Calculated properties

Q: What does r²SCAN+rVV10 give for C14H18ClCuN4S2 in P-1, #2?
A: The field gradient Vzz (Cu) is 4.52 ×10²¹ V/m², the field gradient's asymmetry (Cu) is 0.31, the quadrupole coupling size (Cu) is 24.0 MHz, the highest NQR line (Cu) is 12.2 MHz, the field gradient Vzz (Cl) is 5.99 ×10²¹ V/m² and the field gradient's asymmetry (Cl) is 0.56.

Task: estimate the r²SCAN+rVV10 result for C10H22O4SeSn2 in P-1, #2.
Answer: field gradient Vzz (Se) -64.7 ×10²¹ V/m² and field gradient's asymmetry (Se) 0.46

Q: What does r2SCAN give for Ca3 Ga2 Ge4 O14 in C2, #5?
A: The field gradient Vzz (Ga) is -8.11 ×10²¹ V/m², the field gradient's asymmetry (Ga) is 0.48, the quadrupole coupling size (Ga) is 33.5 MHz and the highest NQR line (Ga) is 17.4 MHz.

Task: estimate the r2SCAN result for Ba1 F4 Mg1 in Cmcm, #63.
Answer: field gradient Vzz (Ba) 8.70 ×10²¹ V/m², field gradient's asymmetry (Ba) 0.38, quadrupole coupling size (Ba) 49.6 MHz, highest NQR line (Ba) 25.4 MHz, field gradient Vzz (Mg) 1.69 ×10²¹ V/m² and field gradient's asymmetry (Mg) 0.28

Q: What does r2SCAN give for Pd1 Ti1 Zn1 in P6_3/mmc, #194?
A: The field gradient Vzz (Ti) is 1.42 ×10²¹ V/m², the field gradient's asymmetry (Ti) is 0.05, the quadrupole coupling size (Ti) is 8.46 MHz, the highest NQR line (Ti) is 1.81 MHz, the field gradient Vzz (Pd) is 7.42 ×10²¹ V/m² and the field gradient's asymmetry (Pd) is 0.02.

Task: estimate the r2SCAN result for B4 Cr2 Nb1 in Immm, #71.
Answer: field gradient Vzz (Nb) -3.83 ×10²¹ V/m², field gradient's asymmetry (Nb) 0.96, quadrupole coupling size (Nb) 29.6 MHz, highest NQR line (Nb) 4.54 MHz, field gradient Vzz (Cr) -2.17 ×10²¹ V/m² and field gradient's asymmetry (Cr) 0.41

Task: estimate the r2SCAN result for P2 Rh3 Sr3 in Pnma, #62.
Answer: field gradient Vzz (P) -1.43 ×10²¹ V/m² and field gradient's asymmetry (P) 0.70

Q: What does r2SCAN give for Bi1 Pt12 Sn3 in P4/mmm, #123?
A: The field gradient Vzz (Bi) is 12.4 ×10²¹ V/m², the field gradient's asymmetry (Bi) is 0.00, the quadrupole coupling size (Bi) is 126 MHz and the highest NQR line (Bi) is 21.0 MHz.

Q: What does r2SCAN give for F6 P1 Tl1 in R-3, #148?
A: The field gradient Vzz (Tl) is -0.42 ×10²¹ V/m², the field gradient's asymmetry (Tl) is 0.00, the field gradient Vzz (P) is -0.068 ×10²¹ V/m², the field gradient's asymmetry (P) is 0.00, the field gradient Vzz (F) is 19.3 ×10²¹ V/m² and the field gradient's asymmetry (F) is 0.08.

Q: What does r²SCAN+rVV10 give for Ge2 K1 Te4 in Cm, #8?
A: The field gradient Vzz (K) is -1.76 ×10²¹ V/m², the field gradient's asymmetry (K) is 0.69, the quadrupole coupling size (K) is 2.56 MHz and the highest NQR line (K) is 1.38 MHz.

Q: What does r²SCAN+U give for Ba1 Np2 O7 Rb2 in I4/mmm, #139?
A: The field gradient Vzz (Rb) is -1.33 ×10²¹ V/m², the field gradient's asymmetry (Rb) is 0.03, the quadrupole coupling size (Rb) is 4.31 MHz, the highest NQR line (Rb) is 2.15 MHz, the field gradient Vzz (Ba) is -1.96 ×10²¹ V/m² and the field gradient's asymmetry (Ba) is 0.03.

Q: What does r²SCAN+U give for Ba1 Ce1 Cl5 in C2/c, #15?
A: The field gradient Vzz (Ba) is 4.43 ×10²¹ V/m², the field gradient's asymmetry (Ba) is 0.19, the quadrupole coupling size (Ba) is 25.3 MHz and the highest NQR line (Ba) is 12.7 MHz.